| compound | symmetry | system | measured | functional | result |
|---|---|---|---|---|---|
| high-temperature Ru2Ge3 | - | at 3 GPa | Ru2Ge3 (high-temperature, P-4c2) at ambient pressure: band gap = 0.34 eV (thermal gap) | HSE06 | computed band gap 0.76 eV |
| monoclinic AlSn3Ca2 | Cm | - | - | PBEsol | bulk modulus 45 GPa |
| rhombohedral SnNa2GeCl6 | R3 | - | - | HISS | volume 31.1 Å³/atom |
| rhombohedral SnGe6C | R3m | - | - | LDA | energy of formation 0.28 eV/atom |